Simulation summary

r2SCAN+rVV10 predicts that the reaction Zr(acac)* + 3 F* → Zr vacancy + ZrF3(acac)(g) at a top Zr atom (originally bonded to already come out onto the surface, 6.4 Å from its site, and has 6 F) on fluorinated m-ZrO2(-111), F areal density 18.0 × 10¹⁴ cm⁻² (1.33 nm² supercell with the surface rebuilt) (remark: not checked against measurements; includes a rearrangement of the surface; the surface has many rebuilt forms, and lower ones may exist; the surface is metastable, as it has a lower form) has a desorption energy (E_des) of the etch product of 3.19 eV.
ωB97X-D3(BJ) gives the reactant complex of the gas-phase ligand exchange IrF6 + AlH3 → IrHF5 + AlH2F (quartet) (remark: a structure keeps a stray imaginary mode) an Al–F distance (bond formed in the reaction) of 1.87 angstrom and a Mayer bond index of the Al-F bond that the reaction creates of 0.57.
r2SCAN+rVV10//rev-vdW-DF2 predicts that the reaction RhCp(CO)* → Rh(Cp)* + CO* on Rh(111) (remark: the same calculation in rev-vdW-DF2 missed its lab check; the slab's lower magnetic state isn't used) has a barrier height from the adsorbed reactant to the transition state of 0.31 eV.
HSE06 on r2SCAN geometries gives an O atom (bonded to 1 In, 1 Ga and 1 Zn; 2.78 Å from the defect) at an O vacancy (charge +2; the missing O was bonded to 2 In, 1 Ga and 1 Zn; nearest metals Zn at 2.0 Å, In at 2.4 Å, Ga at 2.6 Å, In at 2.8 Å and Zn at 3.2 Å) in amorphous InGaZnO4 cooled from the melt at 3 K/ps (remark: such values missed their lab check; a learned potential made the glass) a ¹⁷O quadrupole coupling constant (C_Q) of 4.51 MHz.
HSE06 predicts that the point defect Si_Al in alpha-Al2O3 (space group R-3c, #167) has a nearest-neighbour Si–O distance, charge state +1 of 1.77 angstrom, a displacement of Si from the lattice site in charge state +1 of 0.05 angstrom, a nearest-neighbour Si–O distance, charge state -1 of 1.97 angstrom and a displacement of Si from the lattice site in charge state -1 of 0.27 angstrom.
r2SCAN-D4//ωB97X-D3(BJ) predicts that the gas-phase ion-pair formation e⁻ + Ru(CO)3(PMe3) → Ru(CO)2(PMe3)⁻ + CO⁺ + e⁻ (remark: not checked against measurements) has a reaction threshold energy from thermochemistry at 0 K of 14.73 eV.
PBE0-D3(BJ)//ωB97X-D3(BJ) predicts that the gas-phase ion-pair formation e⁻ + InMeF → InF⁻ + CH3⁺ + e⁻ (remark: not checked against measurements) has a reaction threshold energy from thermochemistry at 0 K of 10.24 eV.
HISS gives interstitial H next to interstitial H in monoclinic HfO2 (space group P21/c) (net spin 1 μB at charge -1 and 0 μB at charge -2, in a metastable form at charge -1) (remark: one charge is never the lowest (negative U); it has rearranged away from the named sites; the pair isn't bound at some charges; such values missed their lab check) a vertical luminescence energy for conduction-band electron capture, initial defect charge -1 of 1.03 eV and an E_abs for electron photoemission to the conduction band from q = -2 (vertical) of 5.01 eV.
LAK + Landauer transport gives the Σ13 (431)[-111] symmetric tilt grain boundary in bcc W (remark: the same calculation in r2SCAN missed its lab check) a specific resistance of 1.89 fΩ m², a mean electron reflectance of 57.6 % and an area-normalized Landauer conductance of 0.3049 ×10¹⁵ S/m².
r2SCAN+rVV10 gives a single Mo atom adsorbed on a pseudomorphic Cu bilayer on Co(0001) (remark: not checked against measurements; the added element's arrangement is assumed) an Ed (hopping, easiest direction) of 0.009 eV.
transition-state theory on r2SCAN+rVV10 predicts that the reaction MeSH → SMe* + H* (by S-H scission, with the H going to the surface's N; MeSH = methanethiol) on clean (100)-oriented TiN surface (1.16 nm² periodic slab, gas held at 10 Pa) (remark: this method missed its lab check on sticking probabilities; the product can fall back, so it assumes a further step that takes 1 s; with estimated vibrations) has a log10(net TOF / s⁻¹) at 150 °C, without competing reactions of -3.6, a log10(net TOF / s⁻¹) at 250 °C, without competing reactions of -5.3, a log10(net TOF / s⁻¹) at 350 °C, without competing reactions of -6.5 and a log10(net TOF / s⁻¹) at 450 °C, without competing reactions of -7.3.
PBEsol gives wurtzite-structure ZnO containing 4.17 at.% lithium and 4.17 at.% gallium relative to total cations (σ = 0, single SQS configuration, Zn44Li2Ga2O48) (remark: not checked against measurements) a kt² of 7.2 %.
PBEsol ΔSCF on r2SCAN+rVV10 geometries predicts that a surface O atom (bonded to H and 2 Zn; accepting an H bond from O; 0.2 Å above the adsorbate-free surface's top heavy atom) beside reacted H2S (split into SH (on Zn) and H (on O)) on hydroxylated wurtzite ZnO(0001), with 5.6 bridging OH per nm² (coverage 0.92 per nm²) (remark: its lab check passed, but had no case like this; the slab has an unscreened polarization field; the slab's own field lowers the top's lines by roughly 0.2 eV against the substrate's; other products may be lower) has an O 1s BE (vs. E_vac of the adsorbate-free surface, one-point calibration to experiment) of 534.84 eV and an O 1s BE shift from the substrate signal of 1.31 eV.
r2SCAN + Landauer transport predicts that the (110) twinning boundary in the MnP-type phase of NiSi (remark: this method missed its lab check on pure metals' clean boundaries) has a specific resistance of 1.17 fΩ m², a mean electron reflectance of 41.4 % and an area-normalized Landauer conductance of 0.3545 ×10¹⁵ S/m².
r2SCAN+rVV10 predicts that SiH3(NMe2) adsorbed on chlorinated rutile TiO2(110), with 2.6 terminal Cl and 2.6 bridging Cl per nm² (molecular adsorption, coverage 0.87 nm⁻²) (remark: at best metastable, as a reacted form is lower in r2SCAN+rVV10) has a min. d(H–Ti), adsorbate H to surface Ti of 2.02 angstrom, a largest adsorption-induced change in Si-H bond length of 0.051 angstrom and a largest adsorption-induced change in Si-N bond length of -0.027 angstrom.
r2SCAN gives the point defect O_C in 4H-SiC (4H, q = 0, C site (4 × Si at 1.89 Å)) a Bader charge of one Si atom 3.4 Å from the defect center of 2.73 e, a Bader charge of one Si atom 4.4 Å from the defect center of 2.73 e and a Bader charge of one Si atom 4.6 Å from the defect center of 2.71 e.